Calculated properties

Within r2SCAN+rVV10, Cs2CaEuBi2 (P-4m2) (at 300 K) is found to have a median MFP of heat-carrying phonons of 26 nm, a median group velocity v_g of the heat carriers of 1.3 km/s and a median lifetime of heat-carrying phonons of 19 ps.
Rb2SiS3 (C2/m, #12) (at 300 K) was studied in r2SCAN+rVV10, where its median MFP of heat-carrying phonons equals 8.9 nm, its median group velocity v_g of the heat carriers equals 1.9 km/s and its median lifetime of heat-carrying phonons equals 3.7 ps.
Within r²SCAN, MgCrO4 (C2/m) (at 300 K) is found to have a median MFP of heat-carrying phonons of 2.0 nm, a median group velocity v_g of the heat carriers of 2.2 km/s and a median lifetime of heat-carrying phonons of 1.0 ps.
Within r²SCAN, SC16 GaAs (Pa-3) (at 300 K) is found to have a median MFP of heat-carrying phonons of 180 nm, a median group velocity v_g of the heat carriers of 2.6 km/s and a median lifetime of heat-carrying phonons of 69 ps.
RuOCl2 (Immm, #71) (at 300 K) was studied in r2SCAN+rVV10 (remark: These force constants put the top of the spectrum at 860 cm⁻¹, where frozen waves give 912, so the fit is doubtful), where its median MFP of heat-carrying phonons equals 78 nm, its median group velocity v_g of the heat carriers equals 3.9 km/s and its median lifetime of heat-carrying phonons equals 18 ps.
Within r²SCAN, lutetium oxide (Lu2O3) (R-3c, #167) (at 300 K) is found to have a median MFP of heat-carrying phonons of 140 nm, a median group velocity v_g of the heat carriers of 2.6 km/s and a median lifetime of heat-carrying phonons of 46 ps.
Within r²SCAN, calcium zirconate (CaZrO3) (Cmcm, #63) (at 600 K) is found to have a median MFP of heat-carrying phonons of 4.2 nm, a median group velocity v_g of the heat carriers of 3.7 km/s and a median lifetime of heat-carrying phonons of 1.0 ps.
Within r²SCAN, SrVO3Cl (Pnma) (at 300 K) is found to have a median MFP of heat-carrying phonons of 3.7 nm, a median group velocity v_g of the heat carriers of 2.6 km/s and a median lifetime of heat-carrying phonons of 1.7 ps.
Within r²SCAN, calcium bromapatite (Ca5(PO4)3Br) (at 300 K) is found to have a median MFP of heat-carrying phonons of 10 nm, a median group velocity v_g of the heat carriers of 2.9 km/s and a median lifetime of heat-carrying phonons of 3.5 ps.
Within r²SCAN, CuGe2P3 (Cc, #9) (at 300 K) is found to have a median MFP of heat-carrying phonons of 300 nm, a median group velocity v_g of the heat carriers of 3.1 km/s and a median lifetime of heat-carrying phonons of 89 ps.
Within r²SCAN, AgPdInO4 (Imma) (at 300 K) is found to have a median MFP of heat-carrying phonons of 9.3 nm, a median group velocity v_g of the heat carriers of 2.0 km/s and a median lifetime of heat-carrying phonons of 5.7 ps.
BaAgBiS3 (P21/m, #11) (at 300 K) was studied in r2SCAN+rVV10, where its median MFP of heat-carrying phonons equals 27 nm, its median group velocity v_g of the heat carriers equals 1.8 km/s and its median lifetime of heat-carrying phonons equals 11 ps.